Computed values

formula	symmetry	case	theory	remark	result	measured
RuGa2Al6	P-62m	-	DFT (PBEsol)	-	volume 15.8 Å3/atom	-
monoclinic Si6GeCSn4	C2	under biaxial strain of -1.2% in the (001) plane	HISS	doubtful	theoretical VBM–CBM gap 0.36 eV	-
ZrTiPt2Si2	P-4m2	-0.8% biaxial strain in the (100) plane	r2SCAN+D3(BJ)	-	strain energy per atom 2.235 meV per atom; mean biaxial stress (tension positive) -2.563 GPa	-
monoclinic MgBeCd4Se2Te4	C2	-1% uniaxial strain parallel to [010]	DFT (LDA)	-	theoretical smallest direct gap 0.749 eV	-
orthorhombic V2Zn5Fe	C222	same cell size and shape as V2AlZn5	DFT (r2SCAN)	without LO-TO splitting	highest optical phonon frequency at Γ 252 cm^-1	-
WRu	Pm-3m	-	DFT (LDA)	doubtful	magnetization M 0.00 Bohr magnetons per atom	-
tetragonal ordered Zn0.5Cd0.5O	P4/mmm	+2.4% uniaxial strain parallel to [001]	DFT (r2SCAN)	without LO-TO splitting	highest optical phonon frequency at Γ 444 cm^-1	-
cubic ordered V3Sn0.5Ge0.5	Pm-3	-	DFT (PBEsol)	-	longitudinal acoustic velocity (polycrystalline average) 5.804 km s⁻¹; transverse elastic wave velocity in the polycrystal 2.537 km s⁻¹; elastic Debye temperature θ_D 355.1 K	-
hexagonal lead telluride (PbTe)	P6_3/mmc	-	PBEsol0	-	theoretical VBM–CBM gap 0.89 eV	PbTe (rock salt, Fm-3m): band gap 0.31 eV (300 K)
Ni2PdZn3	P4/mmm	-	DFT (PBEsol)	-	ΔH_f -0.35 eV/atom	-
rhombohedral AuGaS2	R-3m	-	DFT (r2SCAN)	-	lowest optical-branch frequency at the BZ center (negative for an imaginary mode) 69.77 cm^-1; κ_L perpendicular to c at 300 K 5.623 W m-1 K-1	-
monoclinic AsSeCl	P2_1/m	-	rVV10	without LO-TO splitting	highest optical phonon frequency at Γ 251 cm^-1	-